We ran DFT-r2SCAN on yttrium at the Σ17 (530)[001] symmetric tilt boundary of bcc Mo (one solute atom per 0.87 nm²) (remark: not checked against measurements) and found that its free-surface segregation energy from a substitutional site in bulk Mo (negative if bound) (solute left where the cleavage finds it) is -2.62 eV.